Formula	Symmetry	Theory	Result
RuSc₃Si₃	Pnma	DFT-r2SCAN	colour CIELAB (L*) 74; colour CIELAB (a*) 2; colour CIELAB (b*) 3; colour CIELAB (C*) 4
AcC₂LiN₄	P2₁/m	DFT-r2SCAN	distance to the next valence band 0.13 eV